Computed values

mBEEF predicts that Ba2AlAu (space group Amm2) has an average volume per atom of 35.6 Å³/atom.
PET-OMat-S+D3(BJ) (machine-learned potential) gives YClI2 (space group C2/m) an average volume per atom of 39.2 Å³/atom.
rev-vdW-DF2 gives Pd4AuSn (space group C2/m) an average volume per atom of 16.1 Å³/atom.
r2SCAN+rVV10 predicts that Ca2LaTaO6 (space group R-3) (+1.6% biaxial strain in the (0001) plane) has an average volume per atom of 14.6 Å³/atom.
SevenNet-0 (machine-learned potential) gives PdCu4In (space group F-43m) an average volume per atom of 13.9 Å³/atom.
LDA gives InGeI2Br (space group Cm) an average volume per atom of 32.7 Å³/atom.
vdW-DF-C09 gives PbSnS2 (space group R-3m) an average volume per atom of 25.4 Å³/atom.
GGA-PBEsol gives Ag2AuAsSe4 (space group I-4) an average volume per atom of 25.2 Å³/atom.
r2SCAN+D3(BJ) predicts that BaTaN2 (space group R-3m) has an average volume per atom of 14.3 Å³/atom.
r²SCAN predicts that La3LuN2Se2F2 (space group Cm) has an average volume per atom of 21.3 Å³/atom.
Stillinger-Weber (force field) gives Hg5Se2Te3 (space group I-4m2) an average volume per atom of 31.4 Å³/atom.
GGA-PBEsol predicts that ScTiIr (space group P-62m) has an average volume per atom of 17.6 Å³/atom.